compound & system & method & remark & result \\
\hline
freestanding ZrO2 membrane with (111) faces and 5 cation layers, derived from the centrosymmetric Pbcn polymorph & indexed on a 5.0 × 5.6 × 5.2 Å cell, with 2 × (O replaced by NH) on each face per 48 Å² cell & LDA on r2SCAN+rVV10 geometries & not checked against measurements; the Pbcn crystal isn't quite a minimum; the bare film is only metastable; it may have no barrier to the lower form; only metastable & energy change from the bare film (per O replaced by NH, taking up NH3 and giving off H2O, negative if favorable) 1.147 eV \\
a free-standing (110) film of 6 cation layers cut from tetragonal (P42/nmc) Hf0.5Zr0.5O2 & indexed on a 3.6 × 3.6 × 5.2 Å cell, Hf and Zr in alternate planes, with 1 HCl taken up on each face per 26 Å² cell & PBEsol on r2SCAN+rVV10 geometries & not checked against measurements; the bare film is only metastable; it may have no barrier to the lower form; only metastable & energy change from the bare film (per HCl taken up, negative if favorable) -1.741 eV \\
isolated slab with 5 metal-atom layers built from bulk P42/nmc HfO2 in the (101) orientation & indexed on a 3.6 × 3.6 × 5.2 Å cell, with 3 NH3 taken up on each face per 45 Å² cell & one-shot HSE06 on r2SCAN+rVV10 orbitals and geometries & not checked against measurements; the bare film is only metastable; it may have no barrier to the lower form; only metastable & energy change from the bare film (per NH3 taken up, negative if favorable) -0.803 eV \\